Simulation summary

Q: What does DFT (r2SCAN) give for the bcc Mo(110) / CsCl-type RuSi(110) junction (listed from the bottom up, matched at 11:6 surface cells, strained by up to 1.8%, each crystal's close-packed rows turned from the last one's by 9°) (remark: an idealized interface)?
A: The interlayer spacing (between the lower Mo and the upper RuSi) is 2.31 Å, the shortest Mo-Si distance (between the lower Mo and the upper RuSi) is 2.47 Å and the shortest Mo-Ru distance (between the lower Mo and the upper RuSi) is 2.57 Å.

Task: estimate the DFT (r2SCAN) result for the bcc Mo(110) / Ti-terminated C49 TiSi2(010) junction (bottom → top, 9:5 surface cells, ε_max = 1.5%, close-packed rows ∥) (remark: an idealized interface).
Answer: interlayer spacing (between the lower Mo and the upper TiSi2) 2.30 Å, shortest Mo-Si distance (between the lower Mo and the upper TiSi2) 2.56 Å and shortest Mo-Ti distance (between the lower Mo and the upper TiSi2) 2.66 Å

Q: What does DFT (r2SCAN) give for an Ta-terminated rock-salt TaN(111) barrier layer of 7 atomic planes between fcc Al(111) leads (stack listed bottom to top, 16:13:16 surface unit cells, maximum strain 0.5%, twist between close-packed rows of successive crystals 14° then 14°, leads aligned) (remark: an idealized interface; a lower structure may exist)?
A: The interlayer spacing (between the lower Al and the TaN) is 2.31 Å, the shortest Al-N distance (between the lower Al and the TaN) is 3.53 Å and the shortest Al-Ta distance (between the lower Al and the TaN) is 2.63 Å.

Task: estimate the DFT (r2SCAN) result for hcp Ru(0001) / Ta-terminated rocksalt TaN(111) (7 atomic planes) / hcp Ru(0001) (layers given from bottom to top, coincidence supercell of 4:3:4 surface cells, strain ≤ 0.3%, close-packed directions rotated by 30° then 30° from one crystal to the next) (remark: an idealized interface).
Answer: interlayer spacing (between the lower Ru and the TaN) 2.21 Å, shortest Ru-N distance (between the lower Ru and the TaN) 3.63 Å and shortest Ru-Ta distance (between the lower Ru and the TaN) 2.45 Å